Simulation summary

elemental silicon (Si), point defect Reᵢ, charge -1, spin 1, about Td symmetry, nucleus: Si with 4 Si at 2.31 to 2.39 Å and 1 Re at 2.46 Å, 2.46 Å from the atom with the most spin, mean of 4 alike
functional: DD-PBE0 on HSE06 geometries
remark: sensitive to the k-mesh; the isotropic part lacks core polarization
²⁹Si Fermi contact term: -5.81 MHz
axial spin-dipolar term b of the ²⁹Si A-tensor (A∥ = a_iso + 2b): 4.26 MHz

β-trisilicon tetranitride, point defect Fe_Si, charge -2, spin 2, about Cs symmetry, nucleus: Si with 4 N at 1.66 to 1.76 Å, 3.14 Å from the atom with the most spin, mean of 2 alike
functional: r2SCAN on HSE06 geometries
remark: the isotropic part lacks core polarization
²⁹Si Fermi contact term: -4.12 MHz
axial spin-dipolar term b of the ²⁹Si A-tensor (A∥ = a_iso + 2b): -0.47 MHz